Computed values

1. Mo3Al2C (P4132), Mg substituting for Mo, 1 in 12: LDA DOS within ~0.4 eV of E_F 0.558 states/eV per atom
2. rocksalt CTa (Fm-3m, No. 225), Ga on the Ta site, substituted fraction x = 1/27: HSE06 substitution energy E_sub 3.81 eV
3. CGePb2 (R3m, No. 160): LDA DOS within ~0.4 eV of E_F 0.207 states/eV per atom
4. (11-20)-oriented As4CdIn4Se surface (R3m, No. 160), 6.5 Å thin film: r²SCAN E_vac − E_CBM 4.33 eV
5. Cu2F6La (C2/m, No. 12): PET-OMat-S (machine-learned potential) cell volume per atom 15.5 Å³ per atom
6. (10-10)-oriented AuCuPd6Sn4 surface (P-3m1, No. 164), 11.7 Å thin film: rev-vdW-DF2 vacuum work function 4.67 eV
7. LaScO3 (P21/m): r²SCAN electron effective mass m* 0.77 m0
8. CaCuPtGe2 (I-4m2), (100) surface, 4.2 Å film: HSE12+SOC (remark: doubtful: it includes the strain energy of another functional's geometry) surface energy per unit area 0.89 J m-2
9. Cr2Ti3CN4 (R3m), Sn substituting for Ti (site 3 of 3), 1 in 12: r²SCAN unit cell dimension a 3.013 Å, c-axis length 36.35 Å, avg. dopant–NN distance (6 neighbors) 2.192 Å, volume change per atom 1.730 %
10. Y2SbTe (P4/mmm): PBEsol (remark: doubtful) DOS within ~0.4 eV of E_F 0.359 states/eV per atom
11. Ni6InSn (P-6m2): HSE12s DOS within ~0.4 eV of E_F 0.525 states/eV per atom
12. Sb6Se2Te7 (Cm, No. 8): HSE06+D3 mean interlayer spacing ⟨d⟩ 10.16 Å
13. (110)-oriented Ni5Ti3 surface (P4/mmm, No. 123), 10.8 Å thin film: WC (remark: doubtful: it includes the strain energy of another functional's geometry) surface energy per unit area 2.27 J m-2
14. rhombohedral Cr2Se3, Co on the Cr site (site 2 of 3), x_Co = 25%: rSCAN DOS within ~0.4 eV of E_F 0.434 states/eV per atom, degree of spin polarisation around E_F 41.37 %, total magnetic moment per cell 9.137 μB, max. atomic spin moment m_s 3.127 μB
15. Al5GaSb6 (Pmm2, No. 25), neutral Ga-on-Sb antisite defect (site 1 of 4), supercell size: 48 atoms: HLE16 (remark: doubtful: the moment doesn't fit the electron count, so bands are partly filled on this k-mesh) total magnetic moment per cell 1.51 μB, max. atomic spin moment m_s 0.251 μB
16. Ba2CdWO6 (I4/m), Ca substituting for Ba, 1 in 6: PBEsol substitution energy E_sub 0.54 eV
17. (001)-oriented Ga2La5 surface (C2/c, No. 15), 4.3 Å thin film: HSE06 DOS within ~0.2 eV of E_F 0.834 states/eV per atom
18. B1 CZr, Na on the Zr site, substituted fraction x = 1/16: PET-OMAD-S (machine-learned potential) substitution energy E_sub 7.02 eV
19. Nb2CN (P-6m2), Si substituting for C, 1 in 8: r²SCAN DOS within ~0.4 eV of E_F 0.392 states/eV per atom
20. (10-10)-oriented HfMn2 surface (P6_3/mmc, No. 194), 4.2 Å thin film: SevenNet-0 (machine-learned potential) surface energy per unit area 2.24 J m-2
21. (010)-oriented Hf2NbO8Ta surface (Cmm2, No. 35), 10.2 Å thin film: r²SCAN (remark: doubtful: a label or description may not fit the structure that was computed) surface energy per unit area 1.01 J m-2
22. Mg2Zn4S5Se (Cm), In substituting for Zn (site 2 of 4), 1 in 12: r²SCAN (remark: doubtful: the moment doesn't fit the electron count, so bands are partly filled on this k-mesh) total magnetic moment per cell 0.750 μB, max. atomic spin moment m_s 0.191 μB
23. C2NbW (Imm2, No. 44): r²SCAN DOS within ~0.4 eV of E_F 0.495 states/eV per atom, excess enthalpy over a mechanical mixture of P-6m2 WC and P-6m2 NbC 15.62 meV per atom
24. SrCaSi2N2 (P21/m): PET-OMat-S (machine-learned potential) formation enthalpy -0.79 eV atom⁻¹
25. Ga8S3Te5 (P3m1, No. 156), Sb on the S site (site 2 of 3), substituted fraction x = 1/9: TASK (remark: doubtful) total magnetic moment per cell 0.125 μB, max. atomic spin moment m_s 0.033 μB
26. AuCu2Zn (I4/mmm, No. 139): r²SCAN DOS within ~0.2 eV of E_F 0.272 states/eV per atom, average Fermi velocity 12.14 10⁵ m/s
27. (100)-oriented Au2PdTi surface (Pmmn, No. 59), 4.7 Å thin film: HLE17 vacuum work function 5.38 eV
28. (010)-oriented Ni3W4 surface (Cm, No. 8), 5.3 Å thin film: r²SCAN+rVV10 (remark: doubtful: the cells may differ in a second way, such as a distortion that only some of them made, so their differences needn't come from the stated change) vacuum work function 4.37 eV
29. Ga3In5Te8 (I4/mmm, No. 139), neutral Ga-on-Te antisite defect (next to 1 Ga and 5 In), supercell size: 32 atoms: HSE06 DOS within ~0.4 eV of E_F 0.327 states/eV per atom
30. Co2Si2Zr (I4/mmm, No. 139), In on the Co site, x_In = 25%: HSEsol DOS within ~0.4 eV of E_F 0.316 states/eV per atom
31. (11-20)-oriented AuC2Hf4Zn surface (P-6m2, No. 187), 4.9 Å thin film: r²SCAN average nearest-neighbor distance 2.307 Å, film thickness (nucleus to nucleus) 3.744 Å, separation of the closest pair of atoms 2.121 Å
32. GeO8SiZn4 (I-4, No. 82): PBEsol formation enthalpy -1.86 eV atom⁻¹